Computed values

[r²SCAN+rVV10//rev-vdW-DF2] CH3CH2I* decomposition to C2H5* + I* over Ru(0001) in the presence of coadsorbed ethylcyclopentadienyl (EtCp) at 1.9 nm⁻², periodic surface cell of 1.59 square nanometres (remark: the same calculation in rev-vdW-DF2 missed its lab check on clean surfaces' barriers; any barrier to entering the layer is left out; further bonds break past the saddle): E_a,app (from the gas-phase reactant) = -1.19 eV